| crystal | case | functional | remark | result |
|---|---|---|---|---|
| bare θ-TaN(0001), ending in Ta | ordered monolayer of the thiol C12H26S (R-SH → RS* + ½ H2, R = dodecyl) | rev-vdW-DF2 | this kind of calculation missed its lab check | grafting density giving the lowest per-molecule energy (of 3.84, 4.48 and 5.38) 4.48 molecules/nm² |
| bare (111)-oriented gold surface | ordered monolayer of the sulfonic acid C6H6O3S (R-SO3H → RSO3* + ½ H2, R = phenyl) | BEEF-vdW on rev-vdW-DF2 geometries | this kind of calculation missed its lab check; without the herringbone reconstruction | grafting density giving the lowest per-molecule energy (of 3.43, 3.92 and 4.58) 4.58 molecules/nm² |
| bare monoclinic HfO2(001) substrate | ordered monolayer of the carboxylic acid C7HF5O2 (R-COOH → RCOO* + H*, R = pentafluorophenyl, H* on a surface anion) | BEEF-vdW on rev-vdW-DF2 geometries | this kind of calculation missed its lab check; at one density or more, includes a rearrangement of the surface; at one density or more, the reference surface relaxed to a lower form | grafting density giving the lowest per-molecule energy (of 1.9, 2.53 and 3.79) 1.90 molecules/nm² |
| clean AlN(10-10) surface | ordered monolayer of the alcohol C12H26O (R-OH → RO* + H*, R = dodecyl, H* on a surface anion) | BEEF-vdW on rev-vdW-DF2 geometries | this kind of calculation missed its lab check | grafting density giving the lowest per-molecule energy (of 2.59, 3.24 and 4.32) 3.24 molecules/nm² |
| bare (0001)-oriented cobalt surface | ordered monolayer of the carboxylic acid C7HF5O2 (R-COOH → RCOO* + ½ H2, R = pentafluorophenyl) | optB88-vdW on rev-vdW-DF2 geometries | this kind of calculation missed its lab check | grafting density giving the lowest per-molecule energy (of 2.72, 3.17 and 3.81) 3.81 molecules/nm² |
| bare GaN(10-10) | ordered monolayer of the thiol C6H6S (R-SH → RS* + H*, R = phenyl, H* on a surface anion) | optB88-vdW on rev-vdW-DF2 geometries | this kind of calculation missed its lab check | grafting density giving the lowest per-molecule energy (of 2.43, 3.04 and 4.06) 2.43 molecules/nm² |
| clean TiC(100) surface | ordered monolayer of the thiol C6H6S (R-SH → RS* + ½ H2, R = phenyl) | BEEF-vdW on rev-vdW-DF2 geometries | this kind of calculation missed its lab check | grafting density giving the lowest per-molecule energy (of 3.06, 3.57 and 4.29) 3.06 molecules/nm² |
| bare (110)-oriented molybdenum surface | ordered monolayer of the phosphonic acid C11H26NO3P (R-PO(OH)2 → RPO3H* + ½ H2, R = 11-aminoundecyl) | optB88-vdW on rev-vdW-DF2 geometries | this kind of calculation missed its lab check | grafting density giving the lowest per-molecule energy (of 3.58, 4.09 and 4.77) 4.77 molecules/nm² |
| OH-saturated 4H-SiC(0001), each outermost Si carrying one OH | ordered monolayer of the aminosilane C15H35NOSi (O-H* + R-SiMe2(NMe2) → O-SiMe2R* + HNMe2, R = 11-hydroxyundecyl) | r2SCAN+rVV10 on rev-vdW-DF2 geometries | this kind of calculation missed its lab check; on the hexagonally stacked one of this polytype's two terraces; at one density or more, the reference surface relaxed to a lower form | grafting density giving the lowest per-molecule energy (of 2.04, 2.44 and 3.05) 2.04 molecules/nm² |
| pristine (110) surface of rutile TiO2 | ordered monolayer of the sulfonic acid C8H18O3S (R-SO3H → RSO3* + H*, R = octyl, H* on a surface anion) | BEEF-vdW on rev-vdW-DF2 geometries | this kind of calculation missed its lab check; sensitive to the slab's thickness; at one density or more, not every molecule is bonded to the surface; at one density or more, protons moved, so the layer isn't quite the equation's product | grafting density giving the lowest per-molecule energy (of 2.61, 3.49 and 5.23) 2.61 molecules/nm² |
| bare MgO(100) | ordered monolayer of the sulfonic acid C6H6O3S (R-SO3H → RSO3* + H*, R = phenyl, H* on a surface anion) | optB88-vdW on rev-vdW-DF2 geometries | this kind of calculation missed its lab check | grafting density giving the lowest per-molecule energy (of 3.25, 3.79 and 4.55) 3.79 molecules/nm² |
| clean TiN(100) surface | ordered monolayer of the carboxylic acid C13H23F3O2 (R-COOH → RCOO* + ½ H2, R = 12,12,12-trifluorododecyl) | optB88-vdW on rev-vdW-DF2 geometries | this kind of calculation missed its lab check | grafting density giving the lowest per-molecule energy (of 3.2, 3.74 and 4.48) 4.48 molecules/nm² |
| clean RuAl(110) surface | ordered monolayer of the amine C18H39N (R-NH2 → RNH2*, R = octadecyl) | BEEF-vdW on rev-vdW-DF2 geometries | this kind of calculation missed its lab check; r2SCAN+rVV10's magnetism here may be an artefact | grafting density giving the lowest per-molecule energy (of 3.19, 3.99 and 5.32) 3.19 molecules/nm² |
| bare Pt(111) | ordered monolayer of the carboxylic acid C5H10O2 (R-COOH → RCOO* + ½ H2, R = butyl) | rev-vdW-DF2 | this kind of calculation missed its lab check | grafting density giving the lowest per-molecule energy (of 3.75, 4.28 and 5) 4.28 molecules/nm² |
| pristine (110) surface of rutile GeO2 | ordered monolayer of C6H6O (R-OH → RO* + H*, R = phenyl, H* on a surface anion) | r2SCAN+rVV10 on rev-vdW-DF2 geometries | this kind of calculation missed its lab check; sensitive to the slab's thickness; at one density or more, protons moved, so the layer isn't quite the equation's product | grafting density giving the lowest per-molecule energy (of 2.8, 3.74 and 4.2) 2.80 molecules/nm² |
| bare (111)-oriented iridium surface | ordered monolayer of the thiol C6H6S (R-SH → RS* + ½ H2, R = phenyl) | r2SCAN+rVV10 on rev-vdW-DF2 geometries | this kind of calculation missed its lab check | grafting density giving the lowest per-molecule energy (of 3.93, 4.49 and 5.24) 3.93 molecules/nm² |
| bare Rh(111) | ordered monolayer of the phosphonic acid C11H25O3P (R-PO(OH)2 → RPO3H* + ½ H2, R = undecyl) | BEEF-vdW on rev-vdW-DF2 geometries | this kind of calculation missed its lab check | grafting density giving the lowest per-molecule energy (of 3.22, 4.02 and 4.6) 3.22 molecules/nm² |
| bare Al(111) | ordered monolayer of the thiol C11H24OS (R-SH → RS* + ½ H2, R = 11-hydroxyundecyl) | optB88-vdW on rev-vdW-DF2 geometries | this kind of calculation missed its lab check | grafting density giving the lowest per-molecule energy (of 3.63, 4.15 and 4.84) 3.63 molecules/nm² |
| bare Ag(111) | ordered monolayer of the sulfonic acid C8H18O3S (R-SO3H → RSO3* + ½ H2, R = octyl) | optB88-vdW on rev-vdW-DF2 geometries | this kind of calculation missed its lab check | grafting density giving the lowest per-molecule energy (of 3.47, 3.97 and 4.63) 4.63 molecules/nm² |
| bare (110)-oriented copper surface | ordered monolayer of the amine C8H19N (R-NH2 → RNH2*, R = octyl) | optB88-vdW on rev-vdW-DF2 geometries | this kind of calculation missed its lab check | grafting density giving the lowest per-molecule energy (of 3.72, 4.46 and 5.58) 3.72 molecules/nm² |
| bare (110)-oriented tantalum surface | ordered monolayer of the alkyne C14H26 (R-C≡CH → RCC* + ½ H2, R = dodecyl) | rev-vdW-DF2 | this kind of calculation missed its lab check | grafting density giving the lowest per-molecule energy (of 3.72, 4.35 and 5.21) 3.72 molecules/nm² |
| bare monoclinic ZrO2(001) | ordered monolayer of the sulfonic acid C6H6O3S (R-SO3H → RSO3* + H*, R = phenyl, H* on a surface anion) | optB88-vdW on rev-vdW-DF2 geometries | this kind of calculation missed its lab check; at one density or more, includes a rearrangement of the surface | packing density with the lower energy per molecule (2.48 vs. 3.73) 2.48 molecules/nm² |
| bare tetragonal SrTiO3(001), TiO2-ended | ordered monolayer of the thiol C6H6S (R-SH → RS* + H*, R = phenyl, H* on a surface anion) | BEEF-vdW on rev-vdW-DF2 geometries | this kind of calculation missed its lab check; at one density or more, not every molecule is bonded to the surface; at one density or more, protons moved, so the layer isn't quite the equation's product | grafting density giving the lowest per-molecule energy (of 2.2, 3.3 and 4.95) 2.20 molecules/nm² |
| pristine (110) surface of rutile SnO2 | ordered monolayer of the carboxylic acid C7H5F9O2 (R-COOH → RCOO* + H*, R = 1H,1H,2H,2H-perfluorohexyl, H* on a surface anion) | r2SCAN+rVV10 on rev-vdW-DF2 geometries | this kind of calculation missed its lab check; sensitive to the slab's thickness | grafting density giving the lowest per-molecule energy (of 1.86, 2.33 and 3.11) 1.86 molecules/nm² |
| clean β-Mo2N(001) | ordered monolayer of the amine C8H19N (R-NH2 → RNH2*, R = octyl) | BEEF-vdW on rev-vdW-DF2 geometries | this kind of calculation missed its lab check; r2SCAN+rVV10's magnetism here may be an artefact | packing density with the lower energy per molecule (3.69 vs. 5.54) 3.69 molecules/nm² |
| H-terminated Si(110) (one H per surface Si atom) | ordered monolayer of the alkyne C14H26 (Si-H* + R-C≡CH → Si-CH=CHR*, R = dodecyl) | optB88-vdW on rev-vdW-DF2 geometries | this kind of calculation missed its lab check | packing density with the lower energy per molecule (3.19 vs. 4.79) 3.19 molecules/nm² |
| bare WC(0001), ending in W | ordered monolayer of the phosphonic acid C18H39O3P (R-PO(OH)2 → RPO3H* + ½ H2, R = octadecyl) | r2SCAN+rVV10 on rev-vdW-DF2 geometries | this kind of calculation missed its lab check | grafting density giving the lowest per-molecule energy (of 3.42, 3.9 and 4.55) 4.55 molecules/nm² |